At the LDA on r²SCAN geometries level, slip by 1/2[1$\bar{1}$0] on the (110) plane in gallium(III) nitride [F$\bar{4}$3m] (remark: not checked against measurements) shows an unstable stacking-fault energy, relaxed only along the normal of 3106 mJ/m².